DFT results

## (11-20) K2Pb2AsSb surface (P3m1), 4.4 Å slab
DFT (PBEsol) results
surface energy: 0.3 J/m²

## RhZnSb (F-43m), (110) surface, 8.6 Å film
DFT (PBEsol) results
surface energy: 1.1 J/m²

## TaRh2Al (P4/mmm), (110) surface, 8.1 Å film
BEEF-vdW results
remark: doubtful: it includes the strain energy of another functional's geometry
surface energy: 2.4 J/m²

## (11-20) SrCaNF surface (R3m), 7.2 Å slab
hybrid DFT (HSE06) results
surface energy: 1.0 J/m²

## (010) Pb3SnSSe3 surface (Cm), 10.6 Å slab
r²SCAN+rVV10+SOC results
remark: doubtful: it includes the strain energy of another functional's geometry
surface energy: 0.5 J/m²

## (100) ZrPd2Cu surface (Pmmn), 4.6 Å slab
EAM (force field) results
surface energy: 1.8 J/m²

## Nb5Mo4Cu (P4/mmm), (101) surface, 9.4 Å film
DFT (r2SCAN) results
surface energy: 3.1 J/m²

## (11-20) FrK2H3 surface (P-3m1), 8.3 Å slab
PET-MAD-S 1.6+D3(BJ) (machine-learned potential) results
surface energy: 0.3 J/m²

## (010) Sr2ZrO4 surface (Pbam), 15.3 Å slab
r²SCAN+rVV10 results
surface energy: 1.4 J/m²

## (100) AuSn5P4 surface (I4/mmm), 7.8 Å slab
r²SCAN+SOC results
remark: doubtful: it includes the strain energy of another functional's geometry
surface energy: 0.5 J/m²

## Co3PdNi2 (P4/mmm), (110) surface, 5.3 Å film
DFT (PBEsol) results
surface energy: 2.5 J/m²

## (100) ZrAu2Al2 surface (P4/nmm), 6.1 Å slab
hybrid DFT (HSE06) results
remark: doubtful: it includes the strain energy of another functional's geometry
surface energy: 1.5 J/m²